The reaction O-H* + HfCp(NMe2)3 → O-Hf(C5H5)(NMe2)2* + HNMe2 (HfCp(NMe2)3 = (cyclopentadienyl)tris(dimethylamido)hafnium) at a full inhibitor layer of butyltrihydroxysilane (bound by Si(nBu)(OH)3 + H* → SiC4H11O2* + H2O; 2.8 per nm²), less one molecule per cell, on non-crystalline SiO2 with 4.1 surface OH groups per square nanometer (1.45 nm² cell, gas at 10 Pa) was studied in transition-state theory on optB88-vdW//r²SCAN+rVV10 (remark: not checked against measurements; one patch of a glass that a learned potential made; the slab has a lower form; with estimated vibrations), where its log10 of the rate constant of the reaction from the adsorbed state in s⁻¹ (250 °C) equals 12.2. Within transition-state theory on rev-vdW-DF2//r²SCAN+rVV10, the reaction [C6H5S]* + HfCl4 → Cl* + [C6H5S]HfCl3 at a full inhibitor layer of benzenethiol (bound by PhSH + NH2* → C6H5S* + NH3; 3.4 per nm²), less one molecule per cell, on amorphous Si3N4 with 4.3 NH2 and 4.3 NH per nm² (1.16 nm² cell, gas at 10 Pa) (remark: not checked against measurements; an unconfirmed saddle; its edge-sharing tetrahedra may be unusually reactive; one patch of a glass that a learned potential made; the slab has a lower form; with estimated vibrations) is found to have a log10 of the rate constant of the reaction from the adsorbed state in s⁻¹ (250 °C) of -4.4. The reaction [C2H3O2]* + Hf(NEtMe)4 → NEtMe* + [C2H3O2]Hf(NEtMe)3* (Hf(NEtMe)4 = tetrakis(ethylmethylamido)hafnium) at a full inhibitor layer of acetic acid (bound by AcOH + OH* → C2H3O2* + H2O; 6.7 per nm²), less one molecule per cell, on non-crystalline HfO2 with 6.7 surface OH groups per square nanometer (1.19 nm² cell, gas at 10 Pa) was studied in transition-state theory on optB88-vdW//r²SCAN+rVV10 (remark: not checked against measurements; an unconfirmed saddle; crowded by its periodic images; one patch of a glass that a learned potential made; with estimated vibrations), where its log10 of the rate constant of the reaction from the adsorbed state in s⁻¹ (250 °C) equals -5.2. The reaction [C5H4N]* + Hf(NEtMe)4 → NEtMe* + [C5H4N]Hf(NEtMe)3* (Hf(NEtMe)4 = tetrakis(ethylmethylamido)hafnium) at a full inhibitor layer of pyridine (bound by pyridine → C5H4N* + ½ H2; 4.7 per nm²), less one molecule per cell, on clean (110) surface of tungsten (1.48 nm² cell, gas at 10 Pa) was studied in transition-state theory on optB88-vdW//r²SCAN+rVV10 (remark: not checked against measurements; from a constrained structure, not a true saddle; with estimated vibrations), where its log10 of the rate constant of the reaction from the adsorbed state in s⁻¹ (250 °C) equals -18.9. Within transition-state theory on HSE06-D3(BJ)//r²SCAN+rVV10, the reaction Ru(tmm)(CO)3 → Ru(tmm)(CO)2* + CO (Ru(tmm)(CO)3 = tricarbonyl(trimethylenemethane)ruthenium) at a full inhibitor layer of bis(dimethylamino)dimethylsilane (bound by SiMe2(NMe2)2 + H* → SiC4H12N* + C2H7N; 1.8 per nm²) on non-crystalline Al2O3 with 7.2 surface OH groups per square nanometer (1.11 nm² cell, gas at 10 Pa) (remark: not checked against measurements; from a constrained structure, not a true saddle; one patch of a glass that a learned potential made; the slab has a lower form; with estimated vibrations) is found to have a log10 of the rate constant of the reaction from the adsorbed state in s⁻¹ (250 °C) of -11.6.